Calculated properties

rev-vdW-DF2 gives Re_3 on clean Si(100)-p(2×2) with buckled dimers (putative ground state, reactive adsorption included) (remark: the same calculation in r2SCAN+rVV10 missed its lab check; an atom lies within the surface; the lowest form lies wholly beneath the top layer; another search's cluster is lower in this method; it reacts with the surface, and a lower structure may well be missing) a binding energy per atom against isolated adatoms (positive if bound) of -0.73 eV, an energy per atom relative to the bulk metal of 1.10 eV and a binding energy per atom against free atoms (positive if bound) of 6.98 eV.